DFT results

Q: What does r2SCAN give for O vacancy with 2 added H atoms near the amorphous Al2O3/amorphous InGaZn4O7 interface (depth in a-Al2O3 = 0.2 Å, relative to interface 1) (remark: one site in one model; a nearby site is lower; a lower state of another sort isn't counted; a lower structure may be missing; its depth differs with its charge; not checked against measurements)?
A: The BE (positive if bound) vs. 2 separate interstitial H 6.9 Å into a-InGaZn4O7, E_F at the a-InGaZn4O7 gap centre is -2.08 eV and the binding energy of 2 H atoms relative to separate interstitials 6.9 Å into amorphous InGaZn4O7 (positive if bound), Fermi level at the amorphous InGaZn4O7 conduction-band edge is -0.76 eV.